Calculated properties

compound & space group & system & functional & result \\
\hline
monoclinic NbTaO5 & C2, monoclinic & F-on-O substitution (FO) (site 1 of 6), 1/30 substitution & HSE & computed width of the largest electronic gap close to E_F 3.260 eV; computed energy gap between occupied and unoccupied states 1.127 eV; net spin magnetic moment per cell 1 Bohr magnetons; maximum local spin moment 0.429 Bohr magnetons \\
Cs2Pt3Te4 & Fmmm & - & HISS+SOC & computed width of the largest electronic gap close to E_F 2.086 eV; computed energy gap between occupied and unoccupied states 2.086 eV \\